First-principles data

r²SCAN run on NaO12Sr3Ta4 in No. 204, (301)-oriented surface finished: surface formation energy = 1.20 J/m^2
r²SCAN run on BC14NSi16 in No. 25, (121)-oriented surface (remark: may be polar) finished: surface formation energy = 3.07 J/m^2
r²SCAN run on Re4Ta5V in No. 123, (001)-oriented surface finished: surface formation energy = 3.56 J/m^2
r²SCAN run on Ni2AlO4 in Fd-3m, (311) surface finished: surface formation energy = 1.59 J/m^2
r²SCAN run on BiGa4Sb3 in No. 160, (11-20)-oriented surface finished: surface formation energy = 0.51 J/m^2
r²SCAN+U run on AsCrO6Th in No. 163, (11-22)-oriented surface finished: surface formation energy = 1.40 J/m^2
r²SCAN run on Fe2Co in I4/mmm, (213) surface finished: surface formation energy = 2.90 J/m^2
r²SCAN+rVV10 run on VTcTe in F-43m, (110) surface finished: surface formation energy = 1.73 J/m^2